* Ga2GeTe (I-42d): r2SCAN computed least direct gap 0.69 eV, computed band gap with spin-orbit coupling 0.52 eV
* ordered HgGa2Ge0.5Si0.5P4 (P2): HSE06 computed least direct gap 1.47 eV, computed band gap with spin-orbit coupling 1.26 eV, density 5.07 g/cm³, energy above competing phases 31 meV/atom
* VSbO4 (I41md): r²SCANh computed least direct gap 2.07 eV, density 6.01 g/cm³, energy above competing phases -20 meV/atom; vs experiment: VSbO4 (P42/mnm): density 5980 kg/m³
* CsAgIn2Te4 (C2/c): HSE06 computed least direct gap 1.65 eV, computed band gap with spin-orbit coupling 1.41 eV
* NdOF (Pnma): HSE06 (remark: 4f levels left out) computed least direct gap 6.73 eV, computed band gap with spin-orbit coupling 6.57 eV
* NiTa2O6 (Pbcn): r²SCAN+U computed least direct gap 3.46 eV
* SiC (P42/mnm): HSE06 computed least direct gap 3.83 eV, density 3.11 g/cm³; vs experiment: SiC (2H wurtzite, P63mc): density 3.2 g/cm³ (single crystal, X-ray density, X-ray diffraction); SiC (3C, F-43m): smallest direct gap 5.8 eV (X5v-X1c critical point transition, assigned with band calculation, reflectivity)
* HgGe2Si20P6H6 (R-3): HSE06 computed least direct gap 2.22 eV
* Be2NOF5 (P3): HSE06 computed least direct gap 4.42 eV
* ZnGaSnAs3 (C2221): HSE06 computed least direct gap 0.78 eV, density 5.38 g/cm³, energy above competing phases 4 meV/atom
* CaIn2Se4 (Cccm): HSE06 computed least direct gap 2.64 eV
* BeWN2 (R3m): HSE06 computed least direct gap 2.04 eV, computed band gap with spin-orbit coupling 1.77 eV
* NaNbO2F2 (P21): r²SCANh computed least direct gap 4.41 eV, computed band gap with spin-orbit coupling 4.37 eV, density 3.92 g/cm³, energy above competing phases 41 meV/atom
* Hf2SnO6 (P42/mnm): HSE06 computed least direct gap 4.71 eV, density 8.49 g/cm³, energy above competing phases 42 meV/atom
* MgZnSc3SbS8 (P21/m): HSE06 computed least direct gap 2.16 eV, density 3.27 g/cm³, energy above competing phases 67 meV/atom
* Li2BiSbSe4 (C2): HSE06 computed least direct gap 0.79 eV
* Ag3Al5Se9 (Pna21): HSE06 computed least direct gap 2.42 eV
* KTlRe2O8 (I-4): HSE06 computed least direct gap 4.62 eV
* Tl2CdSnTe4 (I-42m): HSE06 computed least direct gap 1.10 eV, computed band gap with spin-orbit coupling 0.89 eV
* SbAsSe3 (C2): HSE06 computed least direct gap 1.63 eV, computed band gap with spin-orbit coupling 1.14 eV
* Cd2InAsS2 (Cmc21): HSE06 computed least direct gap 0.62 eV, density 4.98 g/cm³
* AlGe8P (Imm2): B3LYP computed least direct gap 0.84 eV, computed band gap with spin-orbit coupling 0.76 eV, density 4.51 g/cm³, energy above competing phases 76 meV/atom
* FeGa3 (P42/mnm): r2SCAN computed least direct gap 0.89 eV
* Cu3In8GaSe14 (P1): HSE06 computed least direct gap 1.65 eV, computed band gap with spin-orbit coupling 1.56 eV
* Sb4O5Cl2 (P21/c): r²SCAN+rVV10 computed least direct gap 3.33 eV
* NaRhGeO4 (P4122): HSE06 computed least direct gap 3.87 eV
* ordered CsHg0.5Zn0.5P (C2/m): HSE06 computed least direct gap 1.65 eV, computed band gap with spin-orbit coupling 1.20 eV, density 4.38 g/cm³, energy above competing phases 73 meV/atom
* PbAl2O4 (Ama2): HSE06 computed least direct gap 5.03 eV
* Mg3V2O8 (Cmce): HSE06 computed least direct gap 5.11 eV, density 3.51 g/cm³, energy above competing phases -21 meV/atom; vs experiment: optical gap 3.85 eV (fundamental absorption boundary, optical absorption), density 3.473 g/cm³ (orthorhombic, calculated from unit cell, X-ray)
* CaTiSiO5 (C2/c): HSE06 computed least direct gap 4.80 eV
* RbCdAlTe3 (C2/c): HSE06 computed least direct gap 2.52 eV, density 4.50 g/cm³
* ordered Cd0.5Zn0.5Te0.5S0.5 (Pmm2): HSE06 computed least direct gap 1.39 eV, density 5.18 g/cm³, energy above competing phases 108 meV/atom